Simulation summary

[SevenNet-l3i5 (machine-learned potential)] Ca3Pt4Ga2 (space group C2/m): lowest q = 0 optical phonon frequency ν_opt (minus sign if imaginary) = 50.21 1/cm
[PBEsol] MnPd2Ga (space group I4/mmm): lowest q = 0 optical phonon frequency ν_opt (minus sign if imaginary) = 103.9 1/cm
[PBEsol] Rh3Ga2Al2 (space group R-3m): lowest q = 0 optical phonon frequency ν_opt (minus sign if imaginary) = 94.28 1/cm
[MACE-MPA-0 (machine-learned potential)] MnGaB (space group Cmmm): lowest q = 0 optical phonon frequency ν_opt (minus sign if imaginary) = 69.06 1/cm
[PBEsol] BaSiTe3 (space group P-1): lowest q = 0 optical phonon frequency ν_opt (minus sign if imaginary) = 28.74 1/cm
[r2SCAN] Hf4MnFe3 (space group P4/mmm): lowest q = 0 optical phonon frequency ν_opt (minus sign if imaginary) = 58.66 1/cm
[MACE-MPA-0 (machine-learned potential)] Heusler HfPd2Sn: lowest q = 0 optical phonon frequency ν_opt (minus sign if imaginary) = 96.56 1/cm
[PBEsol] Mg2LaInSi (space group I4mm): lowest q = 0 optical phonon frequency ν_opt (minus sign if imaginary) = 90.87 1/cm
[PBEsol] SrCaZn2Sn2 (space group P3m1): lowest q = 0 optical phonon frequency ν_opt (minus sign if imaginary) = 68.65 1/cm
[r2SCAN] AuCuF6 (space group P2_1/c): lowest q = 0 optical phonon frequency ν_opt (minus sign if imaginary) = 62.26 1/cm
[PET-OMat-S (machine-learned potential)] Ti2Co3Al2 (space group R3m): lowest q = 0 optical phonon frequency ν_opt (minus sign if imaginary) = 53.64 1/cm
[PBEsol] Cu2ZnI4 (space group I-42m): lowest q = 0 optical phonon frequency ν_opt (minus sign if imaginary) = 51.13 1/cm